the reaction CCHCHO* → CCHCO* + H* on Ir(111) by harmonic transition-state theory on optB88-vdW//rev-vdW-DF2 (remark: the same calculation in rev-vdW-DF2 missed its lab check on barriers) → log10(kf/s⁻¹) at 200 °C 7.1, log10(kf/s⁻¹) at 300 °C 8.3, log10(kf/s⁻¹) at 400 °C 9.1, log₁₀(k_−1/s⁻¹), reverse step, per site with θ = 1 for each reacting adsorbate, T = 300 °C 6.3
initially adsorbate-free Cu(111) slab with Cl added at an areal density of 1.5 nm⁻², recoil ejection of Cl from the surface, Cl knocked outward at 0° to the surface normal, no atom higher, 3 Cl-Cu bonds to the substrate, 0.66 nm² supercell at 0 K by r²SCAN+rVV10 on r²SCAN geometries (remark: the same calculation in r2SCAN missed its lab check on differences between elements' cohesive energies) → ΔE for removal of neutral Cl to infinity (all atoms frozen) 3.64 eV
cubic La₄CoCd (F-43m, cubic), r2SCAN-optimized geometry by r²SCAN with spin–orbit coupling → G/A (ballistic) across (001) 0.162 ×10¹⁵ S/m², G/A (ballistic) across (110) 0.160 ×10¹⁵ S/m², G/A (ballistic) across (111) 0.161 ×10¹⁵ S/m²
gas-phase reaction Al(Me-amd)3 → Al(Me-amd)2 + Me-amd, Me-amd: N,N'-dimethylacetamidinato by a collision-limit estimate on r²SCAN-D4//PBE0-D3(BJ) (remark: not checked against measurements) → common logarithm of an upper bound on the high-pressure-limit rate constant in s⁻¹ at 200 °C -27.2, common logarithm of an upper bound on the high-pressure-limit rate constant in s⁻¹ at 300 °C -18.8, common logarithm of an upper bound on the high-pressure-limit rate constant in s⁻¹ at 400 °C -13.0
gas-phase reaction RuO4 + SiCl(OSiH3)3 → RuO3(OSi(OSiH3)3)Cl, second reactant: a molecular model of a chloride; surface modeled: silica by transition-state theory with Eckart tunneling on ωB97M-V//ωB97X-D3(BJ) (remark: not checked against measurements) → log₁₀ reaction probability per collision (100 °C, high-pressure limit) -25.3, log₁₀ reaction probability per collision (200 °C, high-pressure limit) -21.3, log₁₀ reaction probability per collision (300 °C, high-pressure limit) -18.7, log₁₀ reaction probability per collision (400 °C, high-pressure limit) -16.8
W (110), bare, reaction MoCl5 → MoCl4* + Cl* at a full inhibitor layer of butyl(dimethylamino)dimethylsilane (bound by SiMe2(nBu)(NMe2) → SiC8H20N* + ½ H2; 2.0 per nm²), less one molecule per cell,, 1.48 nm² surface unit cell, gas-phase pressure of 10 Pa by transition-state theory on r²SCAN+rVV10 (remark: not checked against measurements; from a constrained structure, not a true saddle; with estimated vibrations) → kB T² d ln k/dT for the reaction from the adsorbed state at 400 °C 0.37 eV, log10(A / s⁻¹) for the reaction from the adsorbed state at 400 °C 13.2, log k (base 10, k in s⁻¹) for the surface reaction from the adsorbed state at 400 °C 10.4, log10 of the site-normalized forward reaction rate in s⁻¹ at 400 °C, treating the reaction as irreversible 4.1
diamond cubic Si (Fd-3m, cubic), fluorine interstitial defect (Fᵢ), -1 charge state, 1 × 10²⁰ defects per cm³, excluding phonon scattering by free carriers by HSE06 (partly with r²SCAN force constants) + T-matrix and Boltzmann transport (remark: the same calculation in r2SCAN missed its lab check on dopants that give free carriers) → lattice thermal conductivity κL at 300 K with the defect modeled as a massless force-constant perturbation 124 W/mK
a free-standing (110) film of 8 cation layers cut from cubic (Fm-3m) HfO2, with 3 H2O taken up on each face per 36 Å² cell by PBEsol on r²SCAN+rVV10 geometries (remark: not checked against measurements; the film left that phase as it relaxed, and what it became depends on the search; some molecules are loosely bound and turn easily; sensitive to the arrangement of H) → unsigned vacuum potential jump ΔV_vac between opposite faces 1.37 eV
short-circuited TiN(111)/Pca2_1-Hf₀.₅Zr₀.₅O₂(001)/TiN(111) heterostructure with each electrode terminated by its Ti plane, 8 cation layers thick, ordered alloy, rock-salt TiN strained to match the film, abrupt interfaces, single domain, polarization referenced to cubic fluorite, 1/2 extra F per outermost cation at the top interface, polarization pointing toward that interface by r²SCAN+rVV10 (remark: not checked against measurements; the reference film became distorted at an interface; includes any change in the interface's reconstruction) → energy change from the stoichiometric interface (relative to F2 at 0 K, uncorrected) -5.07 eV per F added
hydroxylated (0001) surface of α-Al₂O₃ with a bridging OH density of 15.3 nm⁻², surface Al atom (bonded to 5 O; 1.4 Å below the adsorbate-free surface's top heavy atom) beside intact adsorbed PF5, surface coverage 0.73 nm⁻² by r²SCAN+rVV10 (remark: at best metastable, as a reacted form is lower; a bond of the surface opens) → minimum Al–O bond length 1.79 Å, d_max(Al–O) 1.90 Å
bare RuAl(110), surface Ru atom (bonded to 6 Al and 4 Ru, and to Si of the adsorbate; 0.1 Å above the adsorbate-free surface's top heavy atom; one of 2 alike) beside intact adsorbed SiF2, coverage 1.00 per nm² by PBEsol ΔSCF on r²SCAN+rVV10 geometries (remark: its lab check passed, but had no case like this; its calibration, in a metal, may not carry over) → EB(Ru 3d5/2) (EF = 0, calibrated to one experimental line) 278.73 eV
single hydrogen atom on a perfect, unsupported monolayer of hexagonal BN by rev-vdW-DF2 on r²SCAN+rVV10 geometries (remark: r2SCAN+rVV10 missed the one such barrier measured; bonds of the sheet break open; the atom probably desorbs more easily than it passes; partly strain, at r2SCAN+rVV10's lattice constant) → activation energy for crossing the sheet from the site where it lands 2.89 eV
charge-compensated Al-doped tetragonal ZrO₂ (P42/nmc) with Al on 6.25% of cation sites and vacancies on 1.56% of O sites, in-plane cell vectors of the polar phase's (111) plane scaled by 0% biaxial strain, own orientation of lowest energy, one special quasi-random Zr₃₀Al₂O₆₃ cell by DFT-LDA (remark: not checked against measurements) → calculated bandgap (counting any defect levels) 3.93 eV
amorphous In-Ga-Zn oxide (In:Ga:Zn = 3:2:1), Ga atom (bonded to 5 O; 2.24 Å from the defect) at an O vacancy (charge +2; the missing O was bonded to 2 In and 2 Ga; nearest metals In at 2.2 Å, Ga at 2.2 Å, Ga at 2.3 Å, In at 2.4 Å and In at 3.0 Å) by r²SCAN (remark: such values missed their lab check; a learned potential made the glass; includes a lasting rearrangement of the glass) → NQCC C_Q for Ga-71 16.6 MHz, EFG asymmetry parameter η 0.43
gas-phase dissociative electron attachment e⁻ + SiMe2F → SiMeF⁻ + CH3 by PBE0-D3(BJ)//ωB97X-D3(BJ) (remark: not checked against measurements) → thermochemical threshold Eth(0 K) 1.99 eV
gaseous SiF3(SH)⁻, doublet, in loosely held pieces, anion of: trifluoro(sulfanyl)silane by ωB97X-D3(BJ) → d_min(Si–F) 1.613 Å, Si–S separation 1.999 Å
reaction ZrCp2* + H* → Zr(Cp)* + CpH* on Si-terminated ZrSi2(021) (axes c < a < b) by harmonic transition-state theory on optB88-vdW//rev-vdW-DF2 (remark: the same calculation in rev-vdW-DF2 missed its lab check on barriers; the path may rise further; only an estimate, as no saddle converged) → log10 k_fwd (s⁻¹ per site, unit coverages) at 200 °C -5.1, log10 k_fwd (s⁻¹ per site, unit coverages) at 300 °C -1.7, log10 k_fwd (s⁻¹ per site, unit coverages) at 400 °C 0.7, log₁₀(k_−1/s⁻¹), reverse step, per site with θ = 1 for each reacting adsorbate, T = 300 °C -1.6
aqueous cleavage of the P-O bond of [PH(O)2-OPH(O)2]²⁻ by water, model with 3 extra explicit waters, reacting associatively in pure water by ωB97M-V/SMD//B3LYP-D4 (remark: this method missed its lab check; continuum solvation is poor at so high a charge) → ΔE‡_elec(gas) contribution to ΔG‡ (25 °C) 158.4 kJ/mol, implicit solvation contribution to the free energy barrier at 25 °C -20.3 kJ/mol, zero-point correction to the Gibbs free energy barrier at 25 °C -8.3 kJ/mol, thermal enthalpy term in the activation free energy at 25 °C -0.4 kJ/mol, −TΔS‡ at 25 °C -1.6 kJ/mol
gas-phase ion-pair formation e⁻ + RuMe(CO) → Ru(CO)⁺ + CH3⁻ + e⁻ by B2GP-PLYP-D3(BJ)//ωB97X-D3(BJ) (remark: not checked against measurements) → thermochemical threshold Eth(0 K) 10.05 eV
2-atom Rh cluster on α-cristobalite SiO₂(101) at 4.9 F nm⁻², lowest-energy 2D structure, lying flat by r²SCAN+rVV10 (remark: the flat form isn't level) → smallest Rh-Rh separation within the cluster 2.21 Å, closest contact with a surface O atom 2.49 Å, Bader net charge on the supported cluster (positive = electron-deficient) 0.09 e, Hirshfeld net spin population N↑ − N↓ of the cluster 4.0 μ_B, cluster/support interaction energy with the isolated cluster kept at its adsorbed geometry (positive for attraction) 0.55 eV
isolated neutral F–Zr diatomic system, lowest-energy electronic solution found by scalar-relativistic r²SCAN → excitation energy from the lowest to the next electron configuration found at 0.15 Å 0.65 eV, excitation energy from the lowest to the next electron configuration found at 0.25 Å 0.71 eV, excitation energy from the lowest to the next electron configuration found at 0.3 Å 0.25 eV, excitation energy from the lowest to the next electron configuration found at 0.35 Å 0.74 eV, excitation energy from the lowest to the next electron configuration found at 0.4 Å 0.67 eV, excitation energy from the lowest to the next electron configuration found at 0.45 Å 0.52 eV
gaseous Nb(NtBu)H3⁻, doublet, anion of: (tert-butylimido)trihydridoniobium by ωB97X-D3(BJ) → Nb Hirshfeld charge 0.29 e, Hirshfeld charge of the tert-butylimido group -0.50 e, Hirshfeld charge of the least positive terminal H on the central Nb -0.28 e, most positive charge from Hirshfeld population analysis for a terminal hydrogen attached to the niobium centre -0.25 e, Hirshfeld spin density on Nb 0.93, net spin on the NC(CH₃)₃ ligand by Hirshfeld partitioning -0.01
reaction Ta(N(CH3)2)3(NH3)* → Ta(N(CH3)2)3* + NH3* on N-terminated ε-TaN(10-11) by rev-vdW-DF2 (remark: this method puts whole depositions too far uphill) → reaction energy for separately adsorbed reactants and products -1.02 eV
reaction of TaCl₅ with SiH₄ to form Ta(SiH₃)Cl₄ and HCl in the gas phase by r²SCAN-D4//ωB97X-D3(BJ) (remark: not checked against measurements) → H(TS) − H(separated reactants) at 298 K on the singlet (S = 0) surface 136.6 kJ/mol